First-principles data

formula	case	functional	remark	⁶⁷Zn quadrupole coupling constant (C_Q) [MHz]
InGaZnO4 in a low-density amorphous state at 4.75 g/cm³	Zn atom (bonded to 4 O; 2.85 Å from the defect) at interstitial H (charge -1; as H on metal; nearest metals In at 1.7 Å, Zn at 2.8 Å, Ga at 3.6 Å and Ga at 3.8 Å)	LAK on r²SCAN geometries	such values missed their lab check; a learned potential made the glass; usually not the lowest form at this charge; the sign means little, as η is near 1	11.6